Simulation summary

compound  symmetry  system  theory  remark  result
TiZrPb2O6  R3m  Pt_Pb, lattice site of multiplicity 3 and Wyckoff letter a, bonded to 9 O, bond lengths averaging 2.77 Å  DD-RSH-CAM  -  nearest-neighbor Pt-O distance (charge state +4) 1.90 Å; off-centre displacement of the Pt atom at charge +4 1.62 Å; nearest-neighbor Pt-O distance (charge state +2) 1.99 Å; off-centre displacement of the Pt atom at charge +2 1.96 Å; nearest-neighbor Pt-O distance (charge state 0) 2.02 Å; off-centre displacement of the Pt atom at charge 0 1.52 Å
wurtzite BeO  P63mc  Pt_i  HSE06  -  nearest-neighbor Pt-O distance (charge state +4) 1.94 Å; nearest-neighbor Pt-O distance (charge state +3) 1.96 Å; nearest-neighbor Pt-O distance (charge state +2) 1.89 Å; nearest-neighbor Pt-O distance (charge state +1) 1.89 Å; nearest-neighbor Pt-O distance (charge state 0) 1.90 Å; nearest-neighbor Pt-Be distance (charge state -2) 1.99 Å
hexagonal La2O3  P-3m1  Pt_La  DD-RSH-CAM  this charge state isn't settled  nearest-neighbor Pt-O distance (charge state +7) 1.97 Å; off-centre displacement of the Pt atom at charge +7 0.19 Å; nearest-neighbor Pt-O distance (charge state +5) 1.93 Å; off-centre displacement of the Pt atom at charge +5 0.50 Å; nearest-neighbor Pt-O distance (charge state +4) 1.93 Å; off-centre displacement of the Pt atom at charge +4 0.45 Å
inverse spinel SnZn2O4  P4122  Pt_Sn  DD-RSH-CAM  -  nearest-neighbor Pt-O distance (charge state +1) 1.92 Å; off-centre displacement of the Pt atom at charge +1 0.05 Å; nearest-neighbor Pt-O distance (charge state 0) 1.99 Å; off-centre displacement of the Pt atom at charge 0 0.06 Å